Simulation summary

B-V₂O₅, Ir(V), substituted fraction x = 1/8 by mBEEF → M_tot per cell 2 μ_B, largest on-site spin moment 0.909 μ_B
rhombohedral Cl6 Sn1 Zr1 (R3̄), neutral V(Zr), 32 atoms per supercell by TASK → largest on-site spin moment 0.301 μ_B
wurtzite MgS (P6₃mc), (112̄0) surface plane, 6.0 Å slab by TASK → conduction band minimum below the vacuum level 0.83 eV
BiIn3Se6 (P21/m), Hf substituting for Bi, 1 in 4 by HSE06+D3(BJ) → substitutional energy -2.15 eV
rhombohedral Ac1 Br6 In2 Rb1 (R3), Zn(In) (site 1 of 2), substituted fraction x = 1/6 by TASK → M_tot per cell 1 μ_B, largest on-site spin moment 0.448 μ_B
tetragonal Co4 Fe1 Ga8 Ru1 (P4/mmm) by BEEF-vdW (remark: doubtful: it includes the strain energy of another functional's geometry) → enthalpy of formation -0.20 eV/atom
MnRhNiAl (F-43m), (110) surface, 4.1 Å film by TM → E_vac − EF 4.62 eV
SnGe (Cm) by DFT (LDA) → D(E) averaged from about 0.4 eV below to about 0.4 eV above EF 0.118 states/eV per atom